{"compound": "reaction NiCl2* + SiCl3* → NiCl* + SiCl4* on Ni/Si-terminated NiSi(010) (axes b < a < c)", "method": "rev-vdW-DF2", "breaking Ni-Cl bond distance at the TS [Å]": 3.87, "TS Cl···Si distance (bond formation) [Å]": 2.76, "magnitude of the TS imaginary frequency with the slab atoms held fixed [cm^-1]": 47, "net Bader charge of the adsorbate at the transition state [e]": -1.54, "zero-point energy correction to the forward activation energy [eV]": -0.01}